Computed values

| compound | method | remark | result |
|---|---|---|---|
| VRh3(110) on a LaSn3(110) substrate | r2SCAN+rVV10 | - | interfacial work of separation 3.76 J/m2; shortest distance across the interface 2.56 Å; Φ(VRh3) − Φ(LaSn3) -0.08 eV |
| NiAl(110) on an Ag2O(110) substrate | r2SCAN+rVV10 | this method failed a lab check: work of separation | interfacial work of separation 3.08 J/m2 |
| P42/mnm SnO2(110) on Imma Ca3GeO(121) | r2SCAN+rVV10 | - | interfacial work of separation 1.90 J/m2; shortest distance across the interface 2.29 Å; interface dipole potential step ΔV 3.62 eV |
| LaGa2(0001) on a SrPd5(10-10) substrate | r2SCAN+rVV10 | - | interfacial work of separation 3.84 J/m2; shortest distance across the interface 2.63 Å; Φ(LaGa2) − Φ(SrPd5) -1.90 eV |